Computed values

TiSi<sub>2</sub> in Cmcm, V<sub>Si</sub> center, Si site, Wyckoff 4c, nearest neighbor Si, d<sub>NN</sub> = 2.51 Å by RPBE + dilute-defect thermodynamics (remark: not checked against measurements) -> low-T effective defect formation energy, E<sub>f</sub>^eff, for the on-stoichiometry crystal 1.05 eV